harmonic transition-state theory on r2SCAN+rVV10//rev-vdW-DF2 run on surface reaction SiH2OCH(CH2N(CH3)2)(CH3)(ads) → dmap(ads) + SiH2(ads) on Ni/Si-terminated NiSi(111), dmap: 1-dimethylamino-2-propoxide (remark: the same calculation in rev-vdW-DF2 missed its lab check on barriers) finished: log10 of the forward rate constant in s⁻¹ (200 °C) = 11.5, log10 of the forward rate constant in s⁻¹ (300 °C) = 11.7, log10 of the forward rate constant in s⁻¹ (400 °C) = 11.9, log10 of the backward rate constant in s⁻¹ (300 °C, per site at unit coverages) = 6.5
harmonic transition-state theory on optB88-vdW//rev-vdW-DF2 run on the reaction CH2CHCHC* → CHCHCHC* + H* on Al/Ir-terminated IrAl(110) (remark: the same calculation in rev-vdW-DF2 missed its lab check on barriers) finished: log10 of the forward rate constant in s⁻¹ (200 °C) = 7.4, log10 of the forward rate constant in s⁻¹ (300 °C) = 8.5, log10 of the forward rate constant in s⁻¹ (400 °C) = 9.2, log10 of the backward rate constant in s⁻¹ (300 °C, per site at unit coverages) = 6.1
harmonic transition-state theory on optB88-vdW//rev-vdW-DF2 run on the reaction CH2C* + O* → CHC* + OH* on Mo(321) (remark: the same calculation in rev-vdW-DF2 missed its lab check on barriers) finished: log10 of the forward rate constant in s⁻¹ (200 °C, per site at unit coverages) = 0.0, log10 of the forward rate constant in s⁻¹ (300 °C, per site at unit coverages) = 2.4, log10 of the forward rate constant in s⁻¹ (400 °C, per site at unit coverages) = 4.0, log10 of the backward rate constant in s⁻¹ (300 °C, per site at unit coverages) = 2.6
harmonic transition-state theory on rev-vdW-DF2 run on the reaction Ru(C2H5)Cp(CO)2* → Ru(C2H4)Cp(CO)2* + H* on Ru(0001) precovered with 3.8 NH per nm², 1.59 nm² cell (remark: this method missed its lab check on clean surfaces' barriers; may be too fast, as any rise to the separated fragments isn't counted) finished: log10 of the forward rate constant in s⁻¹ (200 °C) = 4.9, log10 of the forward rate constant in s⁻¹ (300 °C) = 6.3, log10 of the forward rate constant in s⁻¹ (400 °C) = 7.3, log10 of the reaction probability per collision from the gas (300 °C, if the layer doesn't block it) = 0.0
harmonic transition-state theory on rev-vdW-DF2 run on reaction CO* → C* + O* on Al/Ni-terminated NiAl(110) precovered with 8.5 CO per nm², supercell area of 0.94 nm² (remark: this method missed its lab check on clean surfaces' barriers; the barrier may be too high, as the path starts above the reactants' lowest state; the saddle has no imaginary mode on a rigid slab; the surface itself rearranges; the saddle is mainly another motion than the bond's breaking) finished: log10 of the forward rate constant in s⁻¹ (200 °C) = -6.9, log10 of the forward rate constant in s⁻¹ (300 °C) = -3.6, log10 of the forward rate constant in s⁻¹ (400 °C) = -1.4, log10 of the reaction probability per collision from the gas (300 °C, if the layer doesn't block it) = -16.9
harmonic transition-state theory on optB88-vdW//rev-vdW-DF2 run on NH2NH(a) → NHNH(a) + H(a) on the Rh(211) facet (remark: the same calculation in rev-vdW-DF2 missed its lab check on barriers) finished: log10 of the forward rate constant in s⁻¹ (200 °C) = 4.5, log10 of the forward rate constant in s⁻¹ (300 °C) = 6.1, log10 of the forward rate constant in s⁻¹ (400 °C) = 7.2, log10 of the backward rate constant in s⁻¹ (300 °C, per site at unit coverages) = 3.1
harmonic transition-state theory on RPBE//rev-vdW-DF2 run on dissociation of adsorbed Al(CH3)3Br into Al(CH3)3* and Br* on Al-terminated Al3Ti(110) (remark: only an estimate, as no saddle converged) finished: log10 of the forward rate constant in s⁻¹ (200 °C) = 12.1, log10 of the forward rate constant in s⁻¹ (300 °C) = 12.4, log10 of the forward rate constant in s⁻¹ (400 °C) = 12.6, log10 of the backward rate constant in s⁻¹ (300 °C, per site at unit coverages) = 12.6
harmonic transition-state theory on RPBE//rev-vdW-DF2 run on the reaction AlH2Cl* → AlH2* + Cl* on Al/Co-terminated CoAl(110) finished: log10 of the forward rate constant in s⁻¹ (200 °C) = 0.6, log10 of the forward rate constant in s⁻¹ (300 °C) = 2.6, log10 of the forward rate constant in s⁻¹ (400 °C) = 4.0, log10 of the backward rate constant in s⁻¹ (300 °C, per site at unit coverages) = 10.1, log10 of the reaction probability per collision from the gas (300 °C) = 0.0
harmonic transition-state theory on rev-vdW-DF2 run on the reaction H2O* + O* → 2 OH* on W(110) (remark: this method missed its lab check on barriers; a lower minimum lies just before the saddle) finished: log10 of the forward rate constant in s⁻¹ (200 °C, per site at unit coverages) = 9.1, log10 of the forward rate constant in s⁻¹ (300 °C, per site at unit coverages) = 9.6, log10 of the forward rate constant in s⁻¹ (400 °C, per site at unit coverages) = 9.9
harmonic transition-state theory on RPBE//rev-vdW-DF2 run on the reaction Ti(CH3)(Cp)* → Ti(CH3)* + (Cp)* on Si-terminated C49-TiSi2(021) (axes a < c < b) (remark: a much lower path may exist; DFT didn't follow the whole path) finished: log10 of the forward rate constant in s⁻¹ (200 °C) = -1.8, log10 of the forward rate constant in s⁻¹ (300 °C) = 1.0, log10 of the forward rate constant in s⁻¹ (400 °C) = 2.9, log10 of the backward rate constant in s⁻¹ (300 °C, per site at unit coverages) = 9.7
harmonic transition-state theory on optB88-vdW//rev-vdW-DF2 run on surface decomposition of SiClCH3* to SiCH3* + Cl* on the Si termination of tetragonal-phase WSi2(112) (remark: the same calculation in rev-vdW-DF2 missed its lab check on barriers) finished: log10 of the forward rate constant in s⁻¹ (200 °C) = 8.9, log10 of the forward rate constant in s⁻¹ (300 °C) = 9.5, log10 of the forward rate constant in s⁻¹ (400 °C) = 10.0, log10 of the backward rate constant in s⁻¹ (300 °C, per site at unit coverages) = 7.1
harmonic transition-state theory on rev-vdW-DF2 run on reaction Ta((CH3)3CN)(NH2)* → Ta((CH3)3CN)(NH)* + H* on N-terminated ε-TaN(10-11) (remark: this method missed its lab check on barriers; the barrier may be too low, as DFT didn't follow the whole path) finished: log10 of the forward rate constant in s⁻¹ (200 °C) = 2.3, log10 of the forward rate constant in s⁻¹ (300 °C) = 4.2, log10 of the forward rate constant in s⁻¹ (400 °C) = 5.5, log10 of the backward rate constant in s⁻¹ (300 °C, per site at unit coverages) = -2.5
harmonic transition-state theory on RPBE//rev-vdW-DF2 run on CH3C_ad → CH2C_ad + H_ad on the (010) facet of ScSi terminated by both Sc and Si (axis lengths c < a < b) finished: log10 of the forward rate constant in s⁻¹ (200 °C) = 5.7, log10 of the forward rate constant in s⁻¹ (300 °C) = 7.0, log10 of the forward rate constant in s⁻¹ (400 °C) = 8.0, log10 of the backward rate constant in s⁻¹ (300 °C, per site at unit coverages) = 5.9
harmonic transition-state theory on rev-vdW-DF2 run on dissociation of adsorbed SiBrN(CH3)2 into SiN(CH3)2* and Br* on Si-terminated NbSi2(10-12) (remark: this method missed its lab check on barriers) finished: log10 of the forward rate constant in s⁻¹ (200 °C) = 7.2, log10 of the forward rate constant in s⁻¹ (300 °C) = 8.3, log10 of the forward rate constant in s⁻¹ (400 °C) = 9.0, log10 of the backward rate constant in s⁻¹ (300 °C, per site at unit coverages) = 3.4
harmonic transition-state theory on r2SCAN+rVV10//rev-vdW-DF2 run on the reaction AlH(CH3)Br* → AlHBr* + CH3* on Al-terminated γ-TiAl(110) (remark: the same calculation in rev-vdW-DF2 missed its lab check on barriers; the slab's lower magnetic state isn't used) finished: log10 of the forward rate constant in s⁻¹ (200 °C) = 8.0, log10 of the forward rate constant in s⁻¹ (300 °C) = 8.8, log10 of the forward rate constant in s⁻¹ (400 °C) = 9.3, log10 of the backward rate constant in s⁻¹ (300 °C, per site at unit coverages) = 12.0, log10 of the reaction probability per collision from the gas (300 °C) = 0.0
harmonic transition-state theory on RPBE//rev-vdW-DF2 run on CHCH2CH2C(a) → CCH2CH2C(a) + H(a) on the Ir(211) facet finished: log10 of the forward rate constant in s⁻¹ (200 °C) = 10.0, log10 of the forward rate constant in s⁻¹ (300 °C) = 10.6, log10 of the forward rate constant in s⁻¹ (400 °C) = 11.0, log10 of the backward rate constant in s⁻¹ (300 °C, per site at unit coverages) = 6.0
harmonic transition-state theory on RPBE//rev-vdW-DF2 run on the reaction RuH2(PF3)4* → RuH2(PF3)3* + PF3* on Al-terminated RuAl(100) (remark: only an estimate, as no saddle converged; the reactant is unbound in this method, so this means little) finished: log10 of the forward rate constant in s⁻¹ (200 °C) = 10.7, log10 of the forward rate constant in s⁻¹ (300 °C) = 11.2, log10 of the forward rate constant in s⁻¹ (400 °C) = 11.6
harmonic transition-state theory on rev-vdW-DF2 run on surface reaction HCN_ads → CH_ads + N_ads on CoSi(100), Co/Si termination (remark: this method missed its lab check on barriers) finished: log10 of the forward rate constant in s⁻¹ (200 °C) = -0.8, log10 of the forward rate constant in s⁻¹ (300 °C) = 1.5, log10 of the forward rate constant in s⁻¹ (400 °C) = 3.2, log10 of the backward rate constant in s⁻¹ (300 °C, per site at unit coverages) = 2.8, log10 of the reaction probability per collision from the gas (300 °C) = -4.3
harmonic transition-state theory on r2SCAN+rVV10//rev-vdW-DF2 run on Al(N(CH3)2)2(Cp)* → Al(N(CH3)2)(Cp)* + N(CH3)2* on the Al/Sc-terminated Al3Sc(111) surface (remark: the same calculation in rev-vdW-DF2 missed its lab check on barriers) finished: log10 of the forward rate constant in s⁻¹ (200 °C) = 7.0, log10 of the forward rate constant in s⁻¹ (300 °C) = 8.2, log10 of the forward rate constant in s⁻¹ (400 °C) = 8.9, log10 of the backward rate constant in s⁻¹ (300 °C, per site at unit coverages) = 5.3, log10 of the reaction probability per collision from the gas (300 °C) = 0.0
harmonic transition-state theory on rev-vdW-DF2 run on the reaction Si2H6* + Cl* → SiH3SiH2* + HCl* on Si-terminated tetragonal MoSi2(112) (remark: this method missed its lab check on barriers) finished: log10 of the forward rate constant in s⁻¹ (200 °C, per site at unit coverages) = -2.0, log10 of the forward rate constant in s⁻¹ (300 °C, per site at unit coverages) = 0.5, log10 of the forward rate constant in s⁻¹ (400 °C, per site at unit coverages) = 2.2, log10 of the backward rate constant in s⁻¹ (300 °C, per site at unit coverages) = 5.2
harmonic transition-state theory on r2SCAN+rVV10//rev-vdW-DF2 run on surface reaction Mo(OH)N(ads) → MoON(ads) + H(ads) on the Mo/N-terminated (001) plane of β-Mo2N (remark: the same calculation in rev-vdW-DF2 missed its lab check on barriers) finished: log10 of the forward rate constant in s⁻¹ (200 °C) = 0.5, log10 of the forward rate constant in s⁻¹ (300 °C) = 2.7, log10 of the forward rate constant in s⁻¹ (400 °C) = 4.2, log10 of the backward rate constant in s⁻¹ (300 °C, per site at unit coverages) = 0.3
harmonic transition-state theory on rev-vdW-DF2 run on the reaction SiI2CH2CHCH2* → SiICH2CHCH2* + I* on Si-terminated CoSi2(111) (remark: this method missed its lab check on barriers) finished: log10 of the forward rate constant in s⁻¹ (200 °C) = 10.6, log10 of the forward rate constant in s⁻¹ (300 °C) = 10.9, log10 of the forward rate constant in s⁻¹ (400 °C) = 11.2, log10 of the backward rate constant in s⁻¹ (300 °C, per site at unit coverages) = 8.4
harmonic transition-state theory on optB88-vdW//rev-vdW-DF2 run on reaction Ni(iPr-dad)2* → Ni(iPr-dad)* + iPr-dad* on Si-terminated NiSi2(111), iPr-dad: 1,4-diisopropyl-1,4-diazabutadiene (remark: the same calculation in rev-vdW-DF2 missed its lab check on barriers; the path may rise further; only an estimate, as no saddle converged) finished: log10 of the forward rate constant in s⁻¹ (200 °C) = 6.0, log10 of the forward rate constant in s⁻¹ (300 °C) = 7.1, log10 of the forward rate constant in s⁻¹ (400 °C) = 7.9, log10 of the backward rate constant in s⁻¹ (300 °C, per site at unit coverages) = -18.8, log10 of the reaction probability per collision from the gas (300 °C) = 0.0